Computed values

Calculations on MoO2Cl2 adsorbed on a full inhibitor layer of methanesulfonic acid (bound by MeSO3H → CH3SO3* + ½ H2; 5.6 per nm²) on TiN (100), bare (1.78 nm² cell) with transition-state theory on optB88-vdW//r2SCAN+rVV10 (remark: not checked against measurements; its electronic state is in doubt; with estimated vibrations) yield a log10 of the rate constant of molecular desorption in s⁻¹ (250 °C) of 12.9.

With transition-state theory on rev-vdW-DF2//r2SCAN+rVV10, we obtain for bis(cyclopentadienyl)ruthenium adsorbed on a-HfO2 (F coverage: 6.7 nm⁻²) (1.19 nm² cell) (remark: not checked against measurements; one patch of a glass that a learned potential made; the slab has a lower form) a Arrhenius activation energy of molecular desorption (250 °C) of 0.74 eV, a log10 of the rate constant of molecular desorption in s⁻¹ (150 °C) of 7.9, a log10 of the rate constant of molecular desorption in s⁻¹ (250 °C) of 9.6, a log10 of the rate constant of molecular desorption in s⁻¹ (350 °C) of 10.8 and a log10 of the rate constant of molecular desorption in s⁻¹ (450 °C) of 11.6.

With transition-state theory on rev-vdW-DF2//r2SCAN+rVV10, we obtain for the reaction Hf(MeCp)2Me2 → C14H19Hf* + H* (by C-H scission; Hf(MeCp)2Me2 = dimethylbis(methylcyclopentadienyl)hafnium) at a full inhibitor layer of acetylacetone (enol) (bound by Hacac → C5H7O2* + ½ H2; 2.7 per nm²) on bare W(110) (1.48 nm² cell, gas at 10 Pa) (remark: not checked against measurements; with estimated vibrations) a Arrhenius activation energy of the reaction from the adsorbed state (250 °C) of 1.76 eV, a log10 of the rate constant of the reaction from the adsorbed state in s⁻¹ (250 °C) of -5.6 and a log10 of the reaction probability per collision (250 °C) of -19.4.

Calculations on the reaction Ru(tmm)(CO)3 → Ru(tmm)(CO)2* + CO* (Ru(tmm)(CO)3 = tricarbonyl(trimethylenemethane)ruthenium) at a full inhibitor layer of butanethiol (bound by BuSH → C4H9S* + ½ H2; 6.1 per nm²) on clean Cu(111) (1.48 nm² cell, gas at 10 Pa) with transition-state theory on rev-vdW-DF2//r2SCAN+rVV10 (remark: not checked against measurements; a structure isn't fully relaxed; a surface atom is drawn up, over an unknown barrier; from a constrained structure, not a true saddle; the inhibitors move aside, over an unknown barrier; with estimated vibrations) yield a log10 of the rate constant of the reaction from the adsorbed state in s⁻¹ (250 °C) of -26.9 and a log10 of the reaction probability per collision (250 °C) of -43.0.

With optB88-vdW//r2SCAN+rVV10, we obtain for bis(cyclopentadienyl)cobalt adsorbed on a full inhibitor layer of butanethiol (bound by BuSH → C4H9S* + ½ H2; 5.7 per nm²), less one molecule per cell, on clean Ru(0001) (1.57 nm² cell) (remark: not checked against measurements) a molecular adsorption energy (negative if bound) of -0.67 eV.

Calculations on the reaction C2H3O2* + NH3 → AcOH + NH2* at a full inhibitor layer of acetic acid (bound by AcOH + OH* → C2H3O2* + H2O; 0.7 per nm²) on methylated amorphous SiO2 as a model for SiOCH, with 2.8 Si–CH3 nm⁻² and 1.4 OH nm⁻² (1.45 nm² cell) with r2SCAN+rVV10 (remark: this method missed its lab check on layers' densities and losses; a higher saddle may lie on the way; one patch of a glass that a learned potential made; the slab may have a lower form) yield an activation barrier (from the adsorbed state) of 0.66 eV and a transition-state energy (relative to the separated reactants) of 0.29 eV.